Calculations on the reaction O-H* + HfI4 → O-HfI3* + HI (first ligand exchange) on α-cristobalite SiO2(101) with 4.9 single silanols per nm² (1.63 nm² cell) with r²SCAN+rVV10 yield a length of the new Hf-O bond in the product of 1.88 Å. With r²SCAN+rVV10, we obtain for Mo(CO)6 adsorbed on a full inhibitor layer of benzotriazole (bound by benzotriazole → C6H5N3*; 2.0 per nm²) on bare W(110) slab (1.48 nm² surface unit cell) (remark: not checked against measurements) a molecular adsorption energy (negative if bound) of -0.62 eV.